With DFT-r2SCAN, we obtain for P on Si's site next to interstitial C in 4H-SiC (space group P63mc) (4H polytype, charge +1, Cs symmetry, atom: the defect's C, with 1 C and 2 Si as neighbours) (remark: the ground state's spin is unsure) a largest wavenumber from the one-atom partial Hessian (rest of the lattice frozen) of 1089 1/cm, a single-atom vibrational frequency along the axis of intermediate stiffness with all other atoms frozen of 903 1/cm and a lowest principal Einstein frequency of the atom with the rest of the lattice held fixed of 349 1/cm.
Calculations on the platinum–carbon complex (Pt_{Si}–C_{i}) in diamond cubic Si (space group Fd-3m, cubic) (charge +1, Cs symmetry, atom: the defect's C, with 3 Si as neighbours) with DFT-r2SCAN yield a largest wavenumber from the one-atom partial Hessian (rest of the lattice frozen) of 932 1/cm, a single-atom vibrational frequency along the axis of intermediate stiffness with all other atoms frozen of 605 1/cm and a lowest principal Einstein frequency of the atom with the rest of the lattice held fixed of 299 1/cm.